[HSE06] monoclinic CuWO3F2 (P2_1/m, #11), (001) face, a half layer of Cu termination above 2 F, from the bulk band edges: electron affinity = 5.13 eV
[r2SCAN] MgAgAs-type ScAuSn, (311) face, a half layer of Au termination above Sc, from the bulk band edges: electron affinity = 3.17 eV
[r2SCAN] monoclinic K3Zr(SO4)F5·H2O (P2_1/c, #14), (021) face, H (out of K2FH) termination above O (out of OF), K, H, F (out of OF), OF, KOF, OF, K2F (out of K2FH) and S, from the bulk band edges: electron affinity = 0.84 eV
[r2SCAN+U] orthorhombic Bi2Fe2Ga2O9 (Pbam, #55), (100) face, Bi termination above GaO, from the bulk band edges: electron affinity = 2.55 eV